First-principles data

1. HfAuAl in F-43m: DFT-PBEsol mean atomic volume 20.0 Å^3/atom
2. La2AgPb in P4/mmm, at 6 gigapascals: DFT-PBEsol mean atomic volume 25.7 Å^3/atom
3. Ru2Ni in P4/nmm: DFT (r2SCAN) mean atomic volume 12.6 Å^3/atom
4. Nb5C2N3 in C2/m: PET-OMat-S (machine-learned potential) mean atomic volume 11.3 Å^3/atom
5. Zn2PCl in P3m1: PBEsol+D3(BJ) mean atomic volume 20.6 Å^3/atom
6. CoNi3Si8 in Cmmm: DFT-PBEsol mean atomic volume 12.9 Å^3/atom
7. Ga2AlAs3 in Imm2, -1% biaxial strain parallel to (001): DFT (LDA) mean atomic volume 22.0 Å^3/atom
8. CdIn2GeO6 in P-6m2, at 5 GPa: MACE-MPA-0 (machine-learned potential) mean atomic volume 13.1 Å^3/atom
9. CoIr in P4/nmm, P4/nmm chemical order, 17% hetero-pairs: PET-OMat-S (machine-learned potential) mean atomic volume 12.8 Å^3/atom
10. Ta4NbCr3C4 in Pm: SCAN mean atomic volume 12.2 Å^3/atom
11. Ca2Ni12As7 in P-6: DFT-PBE mean atomic volume 13.9 Å^3/atom
12. In3Al3P4As2 in Cm, -0.8% biaxial strain parallel to (010): DFT-PBEsol mean atomic volume 23.4 Å^3/atom